First-principles data

Task: estimate the rev-vdW-DF2 result for *Ti(NH3)F2 → *Ti(NH3)F + *F on the N/Ti-terminated TiN(100) facet.
Answer: TS Ti···F distance (bond cleavage) 2.83 Å, magnitude of the TS imaginary frequency with the slab atoms held fixed 85 cm-1, transition-state net Bader charge of the adsorbate -0.03 e and ZPE correction to E_a,fwd -0.01 eV

Q: What does LAK on r2SCAN geometries give for an In atom (bonded to 5 O; 3.94 Å from the defect) at interstitial H (charge +1; as a hydroxyl; nearest metals Zn at 2.4 Å, Ga at 2.5 Å, Ga at 2.6 Å, In at 2.8 Å and In at 3.0 Å) in reduced-density amorphous InGaZnO4 (ρ = 4.75 g cm⁻³) (remark: such values missed their lab check, which had only other elements; a learned potential made the glass; includes a lasting rearrangement of the glass)?
A: The nuclear quadrupole interaction constant C_Q(¹¹⁵In) is -143 MHz.

Q: What does B2GP-PLYP-D3(BJ)//ωB97X-D3(BJ) give for the gas-phase dissociation YCl2(SMe) → YCl2 + SMe (remark: not checked against measurements)?
A: The 0 K bond dissociation energy is 3.72 eV.

Task: estimate the r2SCAN+rVV10 result for a surface Mo atom (bonded to H and 10 Mo, and to Hf of the adsorbate; 0.1 Å above the adsorbate-free surface's top heavy atom) beside reacted HfCp2Me2 (split into C11H13Hf (on Mo) and CH3 (on Mo)) on bare Mo(110) (coverage 0.89 per nm²) (remark: other products may be lower).
Answer: Mo-H bond distance 1.98 Å, shortest Mo–Mo bond 2.66 Å, longest Mo–Mo bond length 3.18 Å and Mo(surface)-Hf(adsorbate) bond distance 3.40 Å

Q: What does r2SCAN+rVV10 give for monoclinic HfO2, space group P21/c, doped with gadolinium (6.25% of cation sites) and containing 1.56% compensating oxygen vacancies (clamped to the polar phase's (001) plane at 0% biaxial strain, in its own lowest orientation, one quasi-random Hf30Gd2O63 cell)?
A: The average Bader charge of Gd is 2.20 e, the average Bader charge of Hf is 2.72 e and the average Bader charge of O is -1.36 e.

Task: estimate the r2SCAN+rVV10 result for the etch step F2(g) → F (on a further Ge) + F (on a further Si), with the surface's Si-Ge and Ge-F parted (the first reaction of F2 near the Si-Si back bond of (*Si)SiF3; once the site has reacted with 2 F2) on Si0.5Ge0.5(100)-(2×1), with one F on each dimer atom (at a site where one Si atom starts bonded to Si at 2.34, Si at 2.36, Si at 2.38, Ge at 2.40 Å, 1.22 nm² cell) (remark: one random arrangement of the alloy; the saddle may be that of another motion).
Answer: r‡(F-F), bond cleaved in the reaction 1.41 Å and lower bound on the imaginary frequency of the first-order saddle point 68 cm-1

Q: What does transition-state theory on ωB97M-V//r2SCAN+rVV10 give for the reaction Al-O-H* + Hf(NMe2)4 → Al-O-Hf(NMe2)3* + HNMe2 (next cycle's ligand exchange; following O-H* + AlMe3 → O-AlMe2* + CH4 and then O-AlMe2* + H2O → O-AlMe(OH)* + CH4 and then O-AlMe(OH)* + H2O → O-Al(OH)2* + CH4; the grafted Al is bonded to one O and one OH of the surface) on hydroxylated α-cristobalite SiO2(101) with 4.9 single silanols per nm² (1.63 nm² cell) (remark: r2SCAN+rVV10 missed its lab check on barriers; a barrierless path may exist; a higher saddle may lie on the way; a lower path may exist; other bonds change too; the products lie above the transition state)?
A: The log10 k (s⁻¹) for barrier crossing from the adsorbed state, 100 °C is 4.5, the log10 k (s⁻¹) for barrier crossing from the adsorbed state, 200 °C is 6.3, the log10 k (s⁻¹) for barrier crossing from the adsorbed state, 300 °C is 7.4 and the log10 k (s⁻¹) for barrier crossing from the adsorbed state, 400 °C is 8.2.

Task: estimate the PBEsol result for interstitial H in HfSiO4 in I41/amd (in the lowest form on its migration path) (remark: not checked against measurements).
Answer: Ω_rel for q = -1 with E_F at the valence-band maximum 2.9 Å³ and relaxation volume of the defect with charge -1, electron chemical potential at the CBM -0.8 Å³

Task: estimate the ωB97M-V//ωB97X-D3(BJ) result for the gas-phase dissociation GaMe2(NEt2)⁻ → GaMe2⁻ + NEt2 (remark: not checked against measurements; the ion is at best metastable).
Answer: energy of dissociation at 0 K 2.13 eV

Q: What does PBE0-D3(BJ)//ωB97X-D3(BJ) give for the reaction AsCl3(g) + e⁻ → AsCl2⁺(g) + Cl⁻(g) + e⁻ (remark: not checked against measurements)?
A: The thermochemical reaction threshold ΔE(0 K) is 8.30 eV.

Task: estimate the HSE06 ΔSCF on r2SCAN geometries result for the C_O-N_O complex in bixbyite indium oxide in Ia-3, #206 (charge +3, atom: N with 1 C at 1.29 Å and 3 In at 2.22 to 2.42 Å, part of the defect) (remark: such values missed their lab check).
Answer: N 1s XPS chemical shift vs. N on the O site (q = -1) 3.46 eV

Q: What does r2SCAN give for an O atom (bonded to 2 Ga and 1 Zn; 3.53 Å from the defect) at an O vacancy (charge 0; the missing O was bonded to 2 Ga and 1 Zn; nearest metals Ga at 1.5 Å, Ga at 1.8 Å, Ga at 3.2 Å, Zn at 3.3 Å and Zn at 3.4 Å) in amorphous In-Ga-Zn-O (In:Ga:Zn = 1:1:2) (remark: not checked against measurements; a learned potential made the glass; includes a lasting rearrangement of the glass; with the core hole its sign may differ)?
A: The initial-state O 1s core-level binding energy shift relative to the O average in the defect-free film is -0.07 eV and the initial-state ΔBE(O 1s) vs. the same atom without the defect is -0.34 eV.